1. ZnWN2 (P63/mmc): GGA-PBEsol calculated smallest direct gap 1.587 eV
2. tetragonal NaH2N (P-421m): HSE06+D3 calculated smallest direct gap 4.060 eV
3. orthorhombic In2SSe2 (Imm2): DD-PBE0 calculated smallest direct gap 1.847 eV
4. rhombohedral Pb4SeTe3 (R-3m): GGA-PBEsol calculated smallest direct gap 0.534 eV